Q: What does DFT-LDA give for GeSb2STe3 in R3m?
A: The average volume per atom is 27.5 Å3/atom.

Q: What does PET-MAD-S 1.6+D3(BJ) (machine-learned potential) give for Al2NP in P-6m2 (at 4 GPa)?
A: The average volume per atom is 15.4 Å3/atom.

Task: estimate the MACE-MPA-0 (machine-learned potential) result for Ti4C3 in R3m (ε_[0001] = -1%, uniaxial).
Answer: average volume per atom 11.7 Å3/atom

Q: What does LAK give for CdZnSSe in P3m1?
A: The average volume per atom is 25.1 Å3/atom.

Q: What does MACE-MPA-0 (machine-learned potential) give for MnFe2Pd4Ni5 in Pmm2?
A: The average volume per atom is 13.0 Å3/atom.

Task: estimate the PET-OMat-S+D3(BJ) (machine-learned potential) result for Ga5AlN6 in P3m1 (-1.5% biaxial strain in the (0001) plane).
Answer: average volume per atom 11.1 Å3/atom

Q: What does DFT (PBE) give for ScYAlInO6 in R3?
A: The average volume per atom is 13.2 Å3/atom.

Task: estimate the r2SCAN meta-GGA result for RuNiAl2 in Fm-3m.
Answer: average volume per atom 12.6 Å3/atom

Q: What does DFT (PBE) give for InGaSnO5 in P2/m?
A: The average volume per atom is 13.4 Å3/atom.

Task: estimate the rev-vdW-DF2 result for LiGaTe2 in R3m.
Answer: average volume per atom 30.2 Å3/atom

Q: What does DFT (PBEsol) give for In2AlBN4 in P3m1 (pressure: 8 GPa)?
A: The average volume per atom is 11.2 Å3/atom.

Task: estimate the PET-OMAD-S (machine-learned potential) result for Hf3Zr2N5 in Immm ((100) in-plane biaxial strain of +2%).
Answer: average volume per atom 11.8 Å3/atom